Computed values

[r2SCAN with half a core hole] amorphous In-Ga-Zn oxide (In:Ga:Zn = 3:2:1), O atom (neighbours Ga at 1.85 Å (which has 4 O), Ga at 1.88 Å (4 O), In at 2.20 Å (5 O)), defect-free, quenched sample 6, 1 eV broadening, energy scale calibrated to ZnO's measured peak (remark: such values missed their lab check; a learned potential made the glass): onset of the O K-edge absorption (where the cross-section reaches 0.25 Mb) = 532.38 eV, centroid of the O K-edge absorption (over 528 to 548 eV) = 538.96 eV, peak energy of the O K-edge absorption (1st of 2 peaks) = 536.2 eV, peak energy of the O K-edge absorption (2nd of 2 peaks) = 545.0 eV